First-principles data

Formula & Space group & Case & Method & Valence band maximum below the vacuum level [eV] & measured \\
\hline
rucklidgeite (Bi₂PbTe₄) & R3̄m & freestanding sheet, N = 2 layers & HSE06 & 5.38 & - \\
monoclinic GeSi₂(100) & C2/m & 17.7 Å slab, dangling bonds saturated with H & HSE06@PBE & 4.85 & - \\
beta-BaZn2As2 & I4/mmm & (101) surface, 7.8 Å film & PBEsol & 4.49 & - \\
orthorhombic TiZrO₄(100) & Pmma & d_slab = 5.8 Å & r2SCAN+D3(BJ) & 6.70 & - \\
SrF₂ & - & (111) slab, ≈10 Å thick, F → Cl substitution at the outermost F sites & revPBE+D3(BJ) & 8.85 & - \\
4H-SnS2 & P63mc & sheet, 1 layer & r2SCAN+rVV10 & 7.08 & SnS2 (P-3m1): ionisation energy 6.54 eV \\
rosiaite-type SrSb₂O₆(101̄1) & - & d_slab = 3.5 Å & HSE06@PBE & 7.80 & - \\
SnPbO2 & - & sheet & HSE06 & 5.20 & - \\